Task: estimate the HSE result for a (0001) film of Ba2NiF6 (about 9 Å thick (on the ordered crystal's own axes), with Ca for the outermost Ba).
Answer: magnetization M 0.2 μB/atom

Task: estimate the r²SCAN result for a (11-20) film of GdB2 (about 8 Å thick, with Sc for the outermost Gd).
Answer: magnetization M 1.4 μB/atom

Q: What does HSE give for a (100) film of Mn2ZrGe2 (about 8 Å thick (on the ordered crystal's own axes))?
A: The magnetization M is 1.3 μB/atom.

Q: What does r2SCAN+rVV10 give for CoNiInSb (Pmma)?
A: The magnetization M is 0.3 μB/atom.

Q: What does GGA-PBEsol give for a (10-10) film of Ti6SnSb2 (about 12 Å thick (on the ordered crystal's own axes), with Zr for the outermost Ti) (remark: doubtful: the cells may be in different spin or electronic states, so their differences needn't come from the stated change)?
A: The magnetization M is 0.2 μB/atom.

Task: estimate the GGA-PBEsol result for the (100) surface of Co3NiSiGe (Pmn2_1) (3.7 Å film).
Answer: magnetization M 0.7 μB/atom

Task: estimate the GGA-PBEsol result for Re6Fe6AlGa3 (Fmm2).
Answer: magnetization M 0.7 μB/atom

Q: What does GGA-PBEsol give for Ti4CoAg (P4/mmm)?
A: The magnetization M is 0.1 μB/atom.

Q: What does sX-LDA give for V2FeS4 (C2/m)?
A: The magnetization M is 0.6 μB/atom.

Task: estimate the GGA-PBEsol result for TiRuCoGe (F-43m).
Answer: magnetization M 0.2 μB/atom

Task: estimate the GGA-PBEsol result for the (110) surface of TaVRuAl (F-43m) (6.6 Å film).
Answer: magnetization M 0.4 μB/atom

Q: What does r2SCAN+D3(BJ)-ATM give for the (010) surface of Ca2VO4 (Pbam) (4.6 Å film)?
A: The magnetization M is 0.1 μB/atom.